Simulation summary

According to r2SCAN+U, the (101̄) face of Ag₃Cu₅O₄ (silver copper oxide) (No. 12) has an ionization potential (IP) of 5.7 eV.
At the r²SCAN level, the (010) face of sodium carbodiimide (No. 12) shows an ionization potential (IP) of 4.6 eV.
According to r²SCAN, the (010) face of Ca₂Ga₂O₅ (calcium gallium oxide) (No. 46) has an ionization potential (IP) of 6.2 eV.
At the r²SCAN level, the (110) face of ZnGaAlO₄ (zinc gallium aluminum oxide) (No. 74) shows an ionization potential (IP) of 6.3 eV.
According to r²SCAN, the (010) surface of Ba4Bi2Cd2O10(O2) (Cm) has an ionization potential (IP) of 4.1 eV.
According to r²SCAN, the (121) face of Sc₂In₈O₁₁ (scandium indium oxide) (No. 87) has an ionization potential (IP) of 5.4 eV.
At the r²SCAN level, the (112) surface of BeGeN2 (P-4m2) shows an ionization potential (IP) of 6.2 eV.
At the r²SCAN level, the (120) face of Ca₃HfSi₂O₉ (No. 14) shows an ionization potential (IP) of 5.4 eV.
According to r²SCAN, the (001) face of Si₁₆BC₁₄N (No. 111) has an ionization potential (IP) of 5.4 eV.
According to r2SCAN+rVV10, the (10-10) surface of TlI3 (P-3c1) has an ionization potential (IP) of 6.1 eV.
According to r2SCAN+rVV10, the (110) face of BONH₂ (No. 19) has an ionization potential (IP) of 5.3 eV.
At the r2SCAN+rVV10 level, the (101̄2) face of Ag₂Mg₂CdTe₄ (silver magnesium cadmium telluride) (No. 164) shows an ionization potential (IP) of 5.2 eV.